DFT results

gallium monoarsenide, substitutional Pd on the Ga site, charge -1, spin 1, about C3v symmetry, nucleus: As with 4 Ga at 2.44 to 2.45 Å, 6.25 Å from the atom with the most spin, mean of 3 alike by PBEsol on HSE06 geometries (remark: the ground state is unsure; sensitive to the k-mesh; the isotropic part lacks core polarization; in a test radical the isotropic part was over 25% off the all-electron value) => isotropic part of the ⁷⁵As hyperfine interaction 8.83 MHz, ⁷⁵As anisotropic HFCC (A∥ − A_iso)/2 2.93 MHz